Q: What does r2SCAN give for orthorhombic NpNa2F6 (Immm) (remark: the magnetic order is undecided)?
A: The largest atomic magnetic moment is 2.59 μ_B, the μ_0M is 0.28 T and the energy advantage of parallel spin alignment over the best alternative arrangement is 0.0 meV per magnetic atom.

Task: estimate the PBE result for rhombohedral Mn2NaO4 (R3m).
Answer: formation energy -1.7 eV atom⁻¹

Q: What does r2SCAN+U give for monoclinic Ni3O4 (C2/m)?
A: The D(E_F) is 0.095 per eV per atom.

Q: What does r2SCAN give for monoclinic Fe4Na3S6 (Cm)?
A: The largest atomic magnetic moment is 3.05 μ_B, the μ_0M is 0.00 T, the abs(P(E_F)) is 0.0 % and the energy advantage of parallel spin alignment over the best alternative arrangement is -203.5 meV per magnetic atom.